Computed values

Calculations on P substituting for Nb in ferroelectric NbLiO3 (R3c) (using elemental reference phases for the atomic chemical potentials) with rev-vdW-DF2 with HSE06 band edges (remark: not checked against measurements) yield a formation energy (EF = Eg/2) of 3.77 eV and a preferred defect charge q with the electron chemical potential at mid-gap of 0.00 e.
Calculations on Zn substituting for Sb in rhombohedral Sb2Te3 (using elemental reference phases for the atomic chemical potentials) with rev-vdW-DF2 with HSE06 band edges (remark: an unsure finite-size correction; not checked against measurements) yield a formation energy (EF = Eg/2) of -0.34 eV and a preferred defect charge q with the electron chemical potential at mid-gap of -1 e.
Calculations on B substituting for Al in α-AlF3 (using elemental reference phases for the atomic chemical potentials) with HSE06 (remark: not checked against measurements) yield a formation energy (EF = Eg/2) of 6.29 eV, a preferred defect charge q with the electron chemical potential at mid-gap of 0.00 e, an E_f(q = +2, EF = E_VBM) of 3.50 eV, an E_f(q = +1, EF = E_VBM) of 4.53 eV, an E_f(q = 0, EF = E_VBM) of 6.29 eV and an E_f(q = -1, EF = E_VBM) of 15.91 eV.
With r²SCAN+rVV10 with HSE06 band edges, we obtain for Fe on Al's site in In3AlAs4 (P-43m) (an ordered alloy, with the pure elements as reservoirs) (remark: not checked against measurements) a formation energy (EF = Eg/2) of 1.91 eV and a preferred defect charge q with the electron chemical potential at mid-gap of 0.00 e.
With r²SCAN with HSE06 band edges, we obtain for Zn substituting for Si in zinc blende GeSi (using elemental reference phases for the atomic chemical potentials) (remark: not checked against measurements) a formation energy (EF = Eg/2) of 1.21 eV and a preferred defect charge q with the electron chemical potential at mid-gap of -2 e.
With rev-vdW-DF2 with HSE06 band edges, we obtain for Au on Zn's site in ZnTe (F-43m) (with the pure elements as reservoirs) (remark: not checked against measurements) a formation energy (EF = Eg/2) of 1.13 eV and a preferred defect charge q with the electron chemical potential at mid-gap of -1 e.
With r²SCAN with HSE06 band edges, we obtain for interstitial Mn in GaN (using elemental reference phases for the atomic chemical potentials) (remark: a lower state may be missing; not checked against measurements) a formation energy (EF = Eg/2) of 3.84 eV and a preferred defect charge q with the electron chemical potential at mid-gap of 2 e.
Calculations on interstitial P in ZrHfO4 (Cmmm) (using elemental reference phases for the atomic chemical potentials) with rev-vdW-DF2 with HSE06 band edges (remark: a lower state may be missing; not checked against measurements) yield a formation energy (EF = Eg/2) of 1.60 eV and a preferred defect charge q with the electron chemical potential at mid-gap of 3 e.
With r²SCAN with HSE06 band edges, we obtain for interstitial C in ferroelectric TaLiO3 (R3c) (using elemental reference phases for the atomic chemical potentials) (remark: a lower state may be missing; not checked against measurements) a formation energy (EF = Eg/2) of 1.39 eV and a preferred defect charge q with the electron chemical potential at mid-gap of 4 e.
With rev-vdW-DF2 with HSE06 band edges, we obtain for As substituting for Ce in ceria (CeO2) (using elemental reference phases for the atomic chemical potentials) (remark: not checked against measurements) a formation energy (EF = Eg/2) of 8.09 eV and a preferred defect charge q with the electron chemical potential at mid-gap of 1 e.
With rev-vdW-DF2 with HSE06 band edges, we obtain for B substituting for Zr in polar orthorhombic ZrO2 (using elemental reference phases for the atomic chemical potentials) (remark: not checked against measurements) a formation energy (EF = Eg/2) of 5.23 eV and a preferred defect charge q with the electron chemical potential at mid-gap of -1 e.
Calculations on Cd substituting for In in InP (using elemental reference phases for the atomic chemical potentials) with rev-vdW-DF2 with HSE06 band edges (remark: not checked against measurements) yield a formation energy (EF = Eg/2) of 0.63 eV and a preferred defect charge q with the electron chemical potential at mid-gap of -1 e.
With HSE06, we obtain for interstitial Cu in wurtzite BeO (using elemental reference phases for the atomic chemical potentials) (remark: a lower state may be missing; not checked against measurements) a formation energy (EF = Eg/2) of 7.86 eV, a preferred defect charge q with the electron chemical potential at mid-gap of 1 e, an E_f(q = +3, EF = E_VBM) of 0.85 eV, an E_f(q = +2, EF = E_VBM) of 0.96 eV, an E_f(q = +1, EF = E_VBM) of 3.07 eV and an E_f(q = -1, EF = E_VBM) of 17.72 eV.
With HSE06, we obtain for Be substituting for In in GaInZnO4 (R3m) (using elemental reference phases for the atomic chemical potentials) (remark: not checked against measurements) a formation energy (EF = Eg/2) of 1.13 eV, a preferred defect charge q with the electron chemical potential at mid-gap of -1 e, an E_f(q = +3, EF = E_VBM) of -0.90 eV, an E_f(q = +2, EF = E_VBM) of -0.32 eV, an E_f(q = +1, EF = E_VBM) of 0.49 eV and an E_f(q = -1, EF = E_VBM) of 2.65 eV.
Calculations on Ga substituting for Ge in cristobalite-like GeSe2 (I-42d) (using elemental reference phases for the atomic chemical potentials) with HSE06 (remark: not checked against measurements) yield a formation energy (EF = Eg/2) of -0.71 eV, a preferred defect charge q with the electron chemical potential at mid-gap of -1 e, an E_f(q = +1, EF = E_VBM) of -0.20 eV and an E_f(q = -1, EF = E_VBM) of 0.53 eV.
With HSE06, we obtain for Pd on Sn's site in rutile SnO2 (P42/mnm) (with the pure elements as reservoirs) (remark: a hybrid suits this metal reservoir poorly; not checked against measurements) a formation energy (EF = Eg/2) of 4.57 eV, a preferred defect charge q with the electron chemical potential at mid-gap of 0.00 e, an E_f(q = +1, EF = E_VBM) of 4.36 eV, an E_f(q = 0, EF = E_VBM) of 4.57 eV and an E_f(q = -1, EF = E_VBM) of 7.41 eV.
Calculations on interstitial Si in γ-InSe (R3m) (using elemental reference phases for the atomic chemical potentials) with r²SCAN+rVV10 with HSE06 band edges (remark: a lower state may be missing; not checked against measurements) yield a formation energy (EF = Eg/2) of 2.70 eV and a preferred defect charge q with the electron chemical potential at mid-gap of 2 e.
With rev-vdW-DF2 with HSE06 band edges, we obtain for H substituting for O in bixbyite Y2O3 (using elemental reference phases for the atomic chemical potentials) (remark: not checked against measurements) a formation energy (EF = Eg/2) of 4.18 eV and a preferred defect charge q with the electron chemical potential at mid-gap of 1 e.
Calculations on F substituting for S in 2H-WS2 (P63/mmc) (using elemental reference phases for the atomic chemical potentials) with r²SCAN+rVV10 with HSE06 band edges (remark: not checked against measurements) yield a formation energy (EF = Eg/2) of -0.16 eV and a preferred defect charge q with the electron chemical potential at mid-gap of 0.00 e.
With r²SCAN with HSE06 band edges, we obtain for Hf on Sn's site in Zn2SnO4 (P4122) (with the pure elements as reservoirs) (remark: not checked against measurements) a formation energy (EF = Eg/2) of -5.20 eV and a preferred defect charge q with the electron chemical potential at mid-gap of 0.00 e.
Calculations on Re substituting for Ti in anatase TiO2 (I41/amd) (using elemental reference phases for the atomic chemical potentials) with rev-vdW-DF2 with HSE06 band edges (remark: not checked against measurements) yield a formation energy (EF = Eg/2) of 3.08 eV and a preferred defect charge q with the electron chemical potential at mid-gap of 3 e.
With rev-vdW-DF2 with HSE06 band edges, we obtain for interstitial Na in beta-MoSi2 (P6222) (with the pure elements as reservoirs) (remark: an unsure finite-size correction; a lower state may be missing; the guest may have taken a host atom's site; not checked against measurements) a formation energy (EF = Eg/2) of 8.36 eV and a preferred defect charge q with the electron chemical potential at mid-gap of -1 e.
Calculations on interstitial Ru in α-GeSe (Pnma) (using elemental reference phases for the atomic chemical potentials) with HSE06 (remark: a lower state may be missing; a hybrid suits this metal reservoir poorly; not checked against measurements) yield a formation energy (EF = Eg/2) of 0.91 eV, a preferred defect charge q with the electron chemical potential at mid-gap of 0.00 e, an E_f(q = +2, EF = E_VBM) of -0.32 eV, an E_f(q = 0, EF = E_VBM) of 0.91 eV, an E_f(q = -1, EF = E_VBM) of 1.74 eV and an E_f(q = -2, EF = E_VBM) of 2.65 eV.
With HSE06, we obtain for Sn substituting for Nb in B-Nb2O5 (using elemental reference phases for the atomic chemical potentials) (remark: a hybrid suits this metal reservoir poorly; not checked against measurements) a formation energy (EF = Eg/2) of 5.14 eV, a preferred defect charge q with the electron chemical potential at mid-gap of -1 e, an E_f(q = +1, EF = E_VBM) of 5.58 eV, an E_f(q = 0, EF = E_VBM) of 6.21 eV and an E_f(q = -1, EF = E_VBM) of 7.23 eV.
With HSE06, we obtain for S substituting for C in 4H-SiC (at the 2b position with 4 silicon neighbors averaging 1.88 Å away, atoms exchanged with the elements in their pure form) (remark: not checked against measurements) a formation energy (EF = Eg/2) of 1.93 eV, a preferred defect charge q with the electron chemical potential at mid-gap of 2 e and an E_f(q = +2, EF = E_VBM) of -1.21 eV.
With r²SCAN with HSE06 band edges, we obtain for As substituting for Si in sinoite (Si2ON2) (using elemental reference phases for the atomic chemical potentials) (remark: not checked against measurements) a formation energy (EF = Eg/2) of 6.06 eV and a preferred defect charge q with the electron chemical potential at mid-gap of 1 e.
Calculations on interstitial C in c-BN (using elemental reference phases for the atomic chemical potentials) with HSE06 (remark: a lower state may be missing; not checked against measurements) yield a formation energy (EF = Eg/2) of 10.73 eV, a preferred defect charge q with the electron chemical potential at mid-gap of 0.00 e, an E_f(q = +2, EF = E_VBM) of 7.26 eV, an E_f(q = +1, EF = E_VBM) of 8.34 eV, an E_f(q = 0, EF = E_VBM) of 10.73 eV and an E_f(q = -1, EF = E_VBM) of 14.87 eV.
Calculations on interstitial Ar in 2H-WSe2 (using elemental reference phases for the atomic chemical potentials) with rev-vdW-DF2 with HSE06 band edges (remark: a lower state may be missing; not converged with the cell's size; not checked against measurements) yield a formation energy (EF = Eg/2) of 3.48 eV and a preferred defect charge q with the electron chemical potential at mid-gap of 0.00 e.
Calculations on Si substituting for N in Al7GaN8 (Cm) (ordered alloy, 2a site coordinated by 3 Al and 1 Ga at an average distance of 1.91 Å, chemical potentials set to those of the pure elements) with r²SCAN with HSE06 band edges + a polaron self-interaction correction (remark: not checked against measurements) yield a formation energy (EF = Eg/2) of 8.79 eV and a preferred defect charge q with the electron chemical potential at mid-gap of 0.00 e.
Calculations on interstitial Ar in AlN (using elemental reference phases for the atomic chemical potentials) with rev-vdW-DF2 with HSE06 band edges (remark: a lower state may be missing; not converged with the cell's size; not checked against measurements) yield a formation energy (EF = Eg/2) of 10.16 eV and a preferred defect charge q with the electron chemical potential at mid-gap of 0.00 e.
Calculations on C substituting for Ta in B-Ta2O5 (C2/c) (using elemental reference phases for the atomic chemical potentials) with r²SCAN with HSE06 band edges (remark: not checked against measurements) yield a formation energy (EF = Eg/2) of 8.19 eV and a preferred defect charge q with the electron chemical potential at mid-gap of -1 e.
With HSE06, we obtain for Sc on In's site in bixbyite In2O3 (Ia-3) (on the 24d site with 6 O neighbours at a mean 2.19 Å, with the pure elements as reservoirs) (remark: a hybrid suits this metal reservoir poorly; not checked against measurements) a formation energy (EF = Eg/2) of -5.08 eV, a preferred defect charge q with the electron chemical potential at mid-gap of 0.00 e and an E_f(q = 0, EF = E_VBM) of -5.08 eV.